Calculated properties

reaction Ta(NH<sub>2</sub>)<sub>5</sub>(g) + e⁻ → Ta(NH<sub>2</sub>)<sub>4</sub>(g) + NH<sub>2</sub>⁺(g) + 2e⁻; CCSD(T)//ωB97X-D3(BJ) (remark: not checked against measurements); thermodynamic threshold energy at 0 K: 14.77 eV